DFT results

1. (001)-oriented Y<sub>2</sub>Se<sub>3</sub> surface (Fddd, no. 70), terminated by YSe<sub>2</sub> over Y<sub>2</sub>Se<sub>2</sub>: r2SCAN+rVV10 Se surface-atom displacement along the outward normal, referenced to the slab center 0.06 Å, Y surface-atom displacement along the outward normal, referenced to the slab center -0.23 Å
2. AuCrS2 (01-12) (R-3m, rhombohedral), S-terminated, with AuCr beneath: r2SCAN S surface-atom displacement along the outward normal, referenced to the slab center -0.07 Å